DFT results

At the the study of doping limits (r2SCAN+rVV10, against HSE06's band edges) level, CuGa3As2Se2 in P-4m2 shows an n-type doping limit below the conduction band minimum of 0.195 eV and a p-type dopability limit above the valence band edge of -0.13 eV.
At the the study of doping limits (r2SCAN, against HSE06's band edges) level, monoclinic B$_5$CdK$_3$O$_{10}$ in P2$_1$/c shows an n-type doping limit below the conduction band minimum of 1.48 eV.
At the the study of doping limits (r2SCAN+rVV10, against HSE06's band edges) level, Ag2In2TeSe3 in C2 shows an n-type doping limit below the conduction band minimum of -0.041 eV and a p-type dopability limit above the valence band edge of 0.13 eV.
According to the study of doping limits (r2SCAN+rVV10, against HSE06's band edges), Er2CdS4 in Fd-3m has an n-type doping limit below the conduction band minimum of -0.74 eV and a p-type dopability limit above the valence band edge of 0.38 eV.
According to the study of doping limits (r2SCAN+rVV10, against HSE06's band edges), Zn3TeSe2 in Cc has an n-type doping limit below the conduction band minimum of 0.10 eV and a p-type dopability limit above the valence band edge of -0.41 eV.
At the the study of doping limits (r2SCAN+rVV10, against HSE06's band edges) level, hexagonal KPPb in P6$_3$mc shows an n-type doping limit below the conduction band minimum of -0.43 eV, a p-type dopability limit above the valence band edge of -0.47 eV and a larger of the n-type and p-type doping limits of -0.43 eV.
According to the study of doping limits (r2SCAN, against HSE06's band edges), Na2GeO3 in Cmc21 has an n-type doping limit below the conduction band minimum of -0.40 eV and a p-type dopability limit above the valence band edge of 0.80 eV.
At the the study of doping limits (r2SCAN+rVV10, against HSE06's band edges) level, monoclinic CdSe$_3$Zn$_2$ in Cc shows an n-type doping limit below the conduction band minimum of -0.30 eV and a p-type dopability limit above the valence band edge of -0.37 eV.